Formula	Symmetry	Theory	Remark	Result
tetragonal Pd4Ag3	I4/mmm	r²SCAN+SOC	doubtful: it includes the strain energy of another functional's geometry	ΔHf -0.05 eV per atom
orthorhombic Ti3MoC3N	Amm2	r²SCAN	-	dimensionless electron–phonon coupling λel-ph 0.672; electron mean free path at room temperature 3.582 nm
hexagonal Hf2CN	P63/mmc	PBEsol	-	cell volume per atom 12.2 Å³/atom
cubic CaAgRhH6	F-43m	PBEsol	-	ΔHf -0.37 eV per atom